Computed values

| Compound | System | Theory | Remark | Thermodynamic charge-state transition energy (+1/0) from the valence band top of Si0.75Ge0.25 [eV] | Thermodynamic charge-state transition energy (0/-1) from the valence band top of Si0.75Ge0.25 [eV] |
|---|---|---|---|---|---|
| interstitial H near the interface of pseudomorphic Si on Si0.75Ge0.25(001) | 2.7 Å into the Si0.75Ge0.25 from interface 1, bonded to 2 Si at charge +1, bonded to 1 Si at charge -1 | TASK | one site in one model; a metastable level in HSE06; the same calculation in HSE06 missed its lab check | 0.55 | 0.41 |